When the Co-Rh compound Co7Rh3 (C2/m, no. 12) is calculated with r2SCAN meta-GGA, the nearest neighbours (Co–Rh) is 2.52 Å and the nearest neighbours (Co–Co) is 2.53 Å. When cesium lead neptunium oxide (Cs4PbNp3O12) (Im-3m, no. 229) is calculated with r2SCAN+U, the calculated least direct gap is 2.30 eV and the calculated band gap with spin-orbit coupling is 1.43 eV.